Simulation summary

SrAg2PbS4 (space group I-42m, no. 121), [100] axis strained uniaxially by -0.75% by HSE06 hybrid DFT (remark: doubtful: the cells may differ in a second way, such as a distortion that only some of them made, so their differences needn't come from the stated change) -> density of states N(E) averaged over approximately EF ± 0.2 eV 0.325 states/eV per atom, E_strain -1.374 meV per atom, σ (uniaxial, tension positive) -0.368 GPa
Cu2AlSi2 (space group P-3m1, no. 164) by HISS -> density of states N(E) averaged over approximately EF ± 0.2 eV 0.289 states/eV per atom
Ba4CuZn (space group P4/mmm, no. 123) by optPBE-vdW -> density of states N(E) averaged over approximately EF ± 0.2 eV 1.186 states/eV per atom
Nb3P2 (space group P4/mbm, no. 127) by SOGGA -> density of states N(E) averaged over approximately EF ± 0.2 eV 0.642 states/eV per atom
Co2AgAl (space group P3m1, no. 156), [1-100] axis strained uniaxially by +1% by AM05 -> density of states N(E) averaged over approximately EF ± 0.2 eV 0.828 states/eV per atom, mean magnitude of the group velocity on the Fermi surface 2.886 10⁵ m/s, spin polarization near EF -50.46 %, largest local magnetic moment (spin contribution) 1.814 Bohr magnetons
ZnAgCu (space group I4mm, no. 107) by HSE06 hybrid DFT -> density of states N(E) averaged over approximately EF ± 0.2 eV 0.247 states/eV per atom, mean magnitude of the group velocity on the Fermi surface 12.47 10⁵ m/s
Ba2LaZrO6 (space group C2/m) by DFT (PBEsol) -> density of states N(E) averaged over approximately EF ± 0.2 eV 0.972 states/eV per atom
HfSnSe2Te2 (space group P-3m1), -1.2% uniaxial strain along [0001] by HSE06+D3(BJ) -> density of states N(E) averaged over approximately EF ± 0.2 eV 0.123 states/eV per atom
Heusler MnFe2Si, under +3.6% shear between [110] and [001] by DFT (PBEsol) -> density of states N(E) averaged over approximately EF ± 0.2 eV 0.995 states/eV per atom, mean magnitude of the group velocity on the Fermi surface 1.330 10⁵ m/s, spin polarization near EF 98.05 %, largest local magnetic moment (spin contribution) 2.399 Bohr magnetons, E_strain 7.896 meV per atom, τ 6.684 GPa
TiAuSi2 (space group P4/mmm, no. 123) by HSE06 hybrid DFT -> density of states N(E) averaged over approximately EF ± 0.2 eV 0.354 states/eV per atom, mean magnitude of the group velocity on the Fermi surface 5.953 10⁵ m/s
Mg6LaTi (space group P4/mmm, no. 123) by DFT (PBEsol) (remark: not the ground state) -> density of states N(E) averaged over approximately EF ± 0.2 eV 0.687 states/eV per atom, spin polarization near EF 10.97 %, G_VRH 28.40 GPa, polycrystalline Young's modulus (Hill) 69.23 GPa, C11 95.98 GPa, C12 -0.90 GPa
Ca2PdAu (space group Amm2) by DFT (PBEsol) -> density of states N(E) averaged over approximately EF ± 0.2 eV 0.413 states/eV per atom, mean magnitude of the group velocity on the Fermi surface 5.572 10⁵ m/s, G_VRH 23.02 GPa, polycrystalline Young's modulus (Hill) 60.46 GPa, orientationally averaged unscreened plasma frequency 4.321 eV, orientation-averaged ρλ product 18.10 10⁻¹⁶ Ω m²
TaZr2TiN4 (space group Pmm2) by rev-vdW-DF2 -> density of states N(E) averaged over approximately EF ± 0.2 eV 0.403 states/eV per atom
La2ZnIn (space group Pmm2, no. 25) by SOGGA -> density of states N(E) averaged over approximately EF ± 0.2 eV 0.825 states/eV per atom, mean magnitude of the group velocity on the Fermi surface 2.709 10⁵ m/s
Sc3AuIn2Al3 (space group P-62m, no. 189) by rSCAN -> density of states N(E) averaged over approximately EF ± 0.2 eV 0.415 states/eV per atom
In3AsSb2 (space group P3m1) by DFT-LDA -> density of states N(E) averaged over approximately EF ± 0.2 eV 0.046 states/eV per atom